DFT results

r²SCAN run on Ca1 F8 La2 (space group C2/m), at T = 300 K finished: lattice thermal conductivity = 2.0 W/(m K), isotopically pure lattice thermal conductivity = 2.0 W/(m K), lattice thermal conductivity in 100 nm grains = 1.7 W/(m K), lattice thermal diffusivity = 0.73 mm²/s, isochoric heat capacity = 2.73 MJ/(m³ K), heat capacity weighted anharmonic linewidth percent of frequency = 5.6